Computed values

wurtzite AlN with Zn on 8.33% of the cation sites and Ti on 8.33% of the cation sites, (0001) film at -1% biaxial strain, one quasi-random Al40Zn4Ti4N48 cell, single domain by r2SCAN+rVV10 => clamped-ion piezoelectric constant e33 -0.61 C/m², internal-strain part of the piezoelectric constant e33 2.12 C/m², clamped-ion elastic constant C33 466 GPa
polar orthorhombic (Pca21) ZrO2 with In on 12.5% of the cation sites and Nb on 12.5% of the cation sites, stress-free, one quasi-random Zr24In4Nb4O64 cell, single domain, axis 1 the long one and 3 along the polarization as counted from fluorite by r2SCAN+rVV10 => clamped-ion piezoelectric constant e33 0.64 C/m², internal-strain part of the piezoelectric constant e33 -2.57 C/m², clamped-ion elastic constant C33 418 GPa
wurtzite AlN alloyed with Sc at 33.3% of the cation sites, (0001) film at 0% biaxial strain, one quasi-random Al32Sc16N48 cell, single domain by r2SCAN+rVV10 => clamped-ion piezoelectric constant e33 -0.51 C/m², internal-strain part of the piezoelectric constant e33 3.03 C/m², clamped-ion elastic constant C33 363 GPa
polar orthorhombic (Pca21) HfO2 with La on 6.25% of the cation sites and Nb on 6.25% of the cation sites, stress-free, one quasi-random Hf28La2Nb2O64 cell, single domain, axis 1 the long one and 3 along the polarization as counted from fluorite by r2SCAN+rVV10 => clamped-ion piezoelectric constant e33 0.63 C/m², internal-strain part of the piezoelectric constant e33 -2.25 C/m², clamped-ion elastic constant C33 441 GPa
polar orthorhombic (Pca21) HfO2 with Sc on 12.5% of the cation sites and compensating vacancies on 3.12% of the O sites, (111) film at 0% biaxial strain, one quasi-random Hf28Sc4O62 cell, single domain, axis 1 the long one and 3 along the polarization as counted from fluorite by r2SCAN+rVV10 => clamped-ion piezoelectric constant e33 0.52 C/m², internal-strain part of the piezoelectric constant e33 -1.39 C/m², clamped-ion elastic constant C33 444 GPa
wz-GaN:Ca,Si with 8.33% Ca and 8.33% Si as percentages of all cation sites, (0001) film at -2% biaxial strain, one quasi-random Ga40Ca4Si4N48 cell, single domain by r2SCAN+rVV10 => clamped-ion piezoelectric constant e33 -0.89 C/m², internal-strain part of the piezoelectric constant e33 1.37 C/m², clamped-ion elastic constant C33 469 GPa
Hf-substituted wurtzite ZnO (cation-site fraction 4.17%) with compensating cation vacancies (cation-site fraction 4.17%), stress-free, one quasi-random Zn44Hf2O48 cell, single domain by r2SCAN+rVV10 => clamped-ion piezoelectric constant e33 -0.60 C/m², internal-strain part of the piezoelectric constant e33 1.84 C/m², clamped-ion elastic constant C33 306 GPa
wurtzite AlN alloyed with Sc at 45.8% of the cation sites, stress-free, one quasi-random Al26Sc22N48 cell, single domain by r2SCAN+rVV10 (remark: functionals disagree widely) => clamped-ion piezoelectric constant e33 -0.45 C/m², internal-strain part of the piezoelectric constant e33 3.80 C/m²